Calculated properties

According to SOGGA, TlIrCrO₆ (space group No. 149) (remark: doubtful) has a calculated band gap of 0.00 eV. At the DFT-PBEsol level, Ir₂Sn₂SeS (space group No. 7) (biaxial ε_∥ = -1.2%, (010) plane) shows a calculated band gap of 0.60 eV. According to r2SCAN+rVV10, BaSi₄O₉ (space group No. 5) has a calculated band gap of 5.05 eV. Experimentally, NaInS2 (R-3m) has a band gap of 2.3 eV. At the DFT-HSE06 level, NaInS₂ (space group No. 122) shows a calculated band gap of 3.12 eV.